We ran PBEsol ΔSCF on r²SCAN+rVV10 geometries on a Cl atom (bonded to Ti, and to Al of the surface; Cl-Ti 2.47 Å, Cl-surface Al 2.27 Å) of intact adsorbed TiCl4 on bare α-Al2O3(0001) (coverage 0.73 per nm²) (remark: not checked against measurements; partly dissociated, with a bond stretched by over 18%) and found that its core-level Cl 2p3/2 binding-energy shift (relative to Cl bonded to Ti in gaseous TiCl4) is -1.21 eV.
We ran PBEsol ΔSCF on r²SCAN+rVV10 geometries on a Cl atom (bonded to Si of the surface; 1.6 Å above the adsorbate-free surface's top heavy atom) of reacted InCl3 (split into In (on Si) and 3 × Cl (on Si)) on bare Si(100) p(2×2) surface with tilted dimers (at a coverage of 0.85/nm²) (remark: not checked against measurements; other products may be lower) and found that its core-level Cl 2p3/2 binding-energy shift (relative to Cl bonded to In in gaseous InCl3) is -2.27 eV.
When a Cl atom (in AlCl; bonded to Al) of reacted AlCl (turned into AlClHO (with OH from the slab, on O and Si)) on α-cristobalite SiO2(101) with 4.9 single silanols per nm² (coverage 0.61 per nm²) is calculated with PBEsol ΔSCF on r²SCAN+rVV10 geometries (remark: not checked against measurements; other products may be lower), the core-level Cl 2p3/2 binding-energy shift (relative to Cl bonded to Al in gaseous aluminium monochloride) is -0.81 eV.
When a Cl atom (bonded to Mo, and to 2 Ru of the surface; one of 2 alike) of intact adsorbed MoCl5 on adsorbate-free Ru(0001) (at a coverage of 0.99/nm²) is calculated with PBEsol ΔSCF on r²SCAN+rVV10 geometries (remark: not checked against measurements), the core-level Cl 2p3/2 binding-energy shift (relative to Cl bonded to H in gaseous HCl, after adding the adsorbate-free surface's work function) is -3.27 eV.